Calculated properties

Fe2Rh2Pt5 (Fmmm), (001) facet, 11.5 Å slab by PBEsol+DMFT => largest persistent d-electron local moment in the paramagnet 2.952 μB, largest unscreened (instantaneous) d-shell local moment 3.082 μB
β-V2O5 (P21/m), Ge substituting for O (site 5 of 5), 1 in 20 by PBEsol+DMFT => largest persistent d-electron local moment in the paramagnet 1.261 μB, largest unscreened (instantaneous) d-shell local moment 1.851 μB
BaLa2Mn2O7 (I4/mmm) by PBEsol+DMFT => largest persistent d-electron local moment in the paramagnet 3.868 μB, largest unscreened (instantaneous) d-shell local moment 3.997 μB
BaFeN3 (C2/m), (010) facet, 4.4 Å slab by PBEsol+DMFT => largest persistent d-electron local moment in the paramagnet 0.977 μB, largest unscreened (instantaneous) d-shell local moment 2.039 μB, quasiparticle mass renormalization 2.212
CoNiIn12 (I4/mmm) by PBEsol+DMFT => largest persistent d-electron local moment in the paramagnet 0.324 μB, largest unscreened (instantaneous) d-shell local moment 1.427 μB, quasiparticle mass renormalization 1.204
Y4MnGe8 (Pmm2) by PBEsol+DMFT => largest persistent d-electron local moment in the paramagnet 2.061 μB, largest unscreened (instantaneous) d-shell local moment 2.645 μB
BaNb7O9 (P4/mmm), Zr(Nb) defect (site 3 of 3), 1 out of 14 by PBEsol+DMFT => largest persistent d-electron local moment in the paramagnet 0.110 μB, largest unscreened (instantaneous) d-shell local moment 1.579 μB
MnAl5 (P-62m), V(Al)^× defect (next to 10 Al and 2 Mn), 36 atoms per supercell by PBEsol+DMFT => largest persistent d-electron local moment in the paramagnet 1.261 μB, largest unscreened (instantaneous) d-shell local moment 2.328 μB
Ti3In (I4/mmm), (100) facet, 4.0 Å slab by PBEsol+DMFT => largest persistent d-electron local moment in the paramagnet 0.349 μB, largest unscreened (instantaneous) d-shell local moment 1.737 μB, quasiparticle mass renormalization 1.310
Cr2TeO6, (001)-cut slab, ca. 9 Å thick, outermost oxygen exchanged for selenium by PBEsol+DMFT => largest persistent d-electron local moment in the paramagnet 3.263 μB, largest unscreened (instantaneous) d-shell local moment 3.455 μB
Ni8Sb (I4/mmm) by PBEsol+DMFT => largest persistent d-electron local moment in the paramagnet 0.220 μB, largest unscreened (instantaneous) d-shell local moment 1.022 μB, quasiparticle mass renormalization 1.909
VF3 (vanadium(III) fluoride) (Pm-3m), H(i)^× defect, 32 atoms per supercell by PBEsol+DMFT => largest persistent d-electron local moment in the paramagnet 1.959 μB, largest unscreened (instantaneous) d-shell local moment 2.078 μB